Calculated properties

1. gaseous RhCp(NH3), name: ammine(cyclopentadienyl)rhodium: ωB97M-V//ωB97X-D3(BJ) (remark: the ion is at best metastable) proportion of Rh 4d character in the extra electron's orbital at the rearranged anion geometry 46 %, proportion of Rh 5s character in the extra electron's orbital at the rearranged anion geometry 39 %, proportion of C 2p character in the extra electron's orbital at the rearranged anion geometry 8 %, weight of the added electron's orbital outside the occupied free-atom shells after rearrangement of the anion 4 %, root-mean-square (RMS) radius of the attached electron's orbital in the structurally rearranged anion 2.2 Å